Simulation summary

With HISS, we obtain for an Al vacancy close to the SiO2/Al0.25Ga0.75N interface for the two polar orientations of Al0.25Ga0.75N (depth 3.1 Å into Al0.25Ga0.75N from interface 1 (metal-face Al0.25Ga0.75N(0001)/SiO2 interface), bonded to 4 N) (remark: one site in one model; a metastable level in HSE06; the defect moves or rebonds away from this site; a broken-symmetry spin state; the same calculation in HSE06 missed its lab check) a +2/+1 CTL relative to the Al0.25Ga0.75N VBM of 0.23 eV. With HISS, we obtain for nitrogen vacancy (V_N) in the vicinity of the Al2O3/Al0.25Ga0.75N(0001) interface (interface 1 (Al2O3 on Ga-polar Al0.25Ga0.75N(0001)), 1.5 Å into the Al0.25Ga0.75N) (remark: one site in one model; one charge is only metastable; the defect moves or rebonds away from this site; the same calculation in HSE06 missed its lab check) a +1/0 CTL relative to the Al0.25Ga0.75N VBM of 4.78 eV. With DFT (r2SCAN), we obtain for an Al vacancy close to the Si3N4/Al0.25Ga0.75N interface for the two polar orientations of Al0.25Ga0.75N (in Al0.25Ga0.75N, 3.9 Å from interface 2 (Al0.25Ga0.75N (000-1), N face, against Si3N4), 4 N neighbours) (remark: one site in one model; a nearby site is lower; a lower state of another sort isn't counted; the defect moves or rebonds away from this site; not converged with the cell's size; the same calculation in HSE06 missed its lab check) a -2/-3 CTL relative to the Al0.25Ga0.75N VBM of 1.93 eV.